DFT results

With r2SCAN+U, we obtain for MgFe3Cr8O16 [P-4m2, #115] a stiffness matrix element C11 of 296 GPa, a stiffness matrix element C12 of 113 GPa, a stiffness matrix element C13 of 157 GPa, a stiffness matrix element C33 of 281 GPa, a stiffness matrix element C44 of 90.7 GPa and a stiffness matrix element C66 of 39.7 GPa.